First-principles data

When a dilute Ta solute in MnGe (manganese germanide) [P2_13] is calculated with DFT (r2SCAN) (remark: it replaces Mn), the E_sol at the solubility limit is 0.30 eV and the change in volume on solute incorporation is 9.0 Å³ per solute atom.
We ran DFT (r2SCAN) on a dilute Sn solute in Co4Pt5 [I4/mmm] (remark: it replaces Pt) and found that its E_sol at the solubility limit is 0.61 eV and its change in volume on solute incorporation is 5.2 Å³ per solute atom.
We ran DFT (r2SCAN) on a dilute O solute on N's site in Zr4BN3 [Pm-3m] and found that its E_sol at the solubility limit is 0.17 eV and its change in volume on solute incorporation is 0.5 Å³ per solute atom.
When a dilute Cu solute in Zr-Ti-Ga compound Zr3Ti2Ga3 [P6_3/mcm] is calculated with DFT (r2SCAN) (remark: it replaces Ga), the E_sol at the solubility limit is 0.46 eV, the change in volume on solute incorporation is -2.5 Å³ per solute atom and the impurity moment μ_imp is 0.1 Bohr magnetons.
We ran DFT (r2SCAN) on a dilute Si solute in Nb4N5 (niobium nitride) [I4/m] (remark: it replaces Nb) and found that its E_sol at the solubility limit is 2.79 eV and its change in volume on solute incorporation is -4.7 Å³ per solute atom.
We ran DFT (r2SCAN) on a dilute As solute in cubic FeGe (remark: it replaces Ge) and found that its E_sol at the solubility limit is 0.28 eV and its change in volume on solute incorporation is 1.1 Å³ per solute atom.
When a dilute Mn solute in La3TiBi5 [P63/mcm] is calculated with r²SCAN+rVV10 (remark: it replaces Ti), the E_sol at the solubility limit is 0.28 eV, the change in volume on solute incorporation is 3.4 Å³ per solute atom and the impurity moment μ_imp is 4.2 Bohr magnetons.
When a dilute Al solute in epsilon-Cu3Sn [Pmmn] is calculated with DFT (r2SCAN) (remark: it replaces Sn), the E_sol at the solubility limit is 0.10 eV and the change in volume on solute incorporation is -7.3 Å³ per solute atom.
When a dilute Al solute in L12 Pt3Ag is calculated with DFT (r2SCAN) (remark: it replaces Ag), the E_sol at the solubility limit is 0.11 eV and the change in volume on solute incorporation is -3.3 Å³ per solute atom.
We ran DFT (r2SCAN) on a dilute As solute in ScMnSi2 [Pbam] (remark: it replaces Si) and found that its E_sol at the solubility limit is 0.93 eV and its change in volume on solute incorporation is 2.6 Å³ per solute atom.
When a dilute Pt solute in Ti3Te4 (titanium telluride) [C2/m] is calculated with r²SCAN+rVV10 (remark: it replaces Te), the E_sol at the solubility limit is 1.65 eV and the change in volume on solute incorporation is -11.2 Å³ per solute atom.
We ran DFT (r2SCAN) on a dilute Au solute in Sr-Pt-In compound SrPtIn [Pnma] (remark: it replaces Pt) and found that its E_sol at the solubility limit is 0.00 eV and its change in volume on solute incorporation is 4.9 Å³ per solute atom.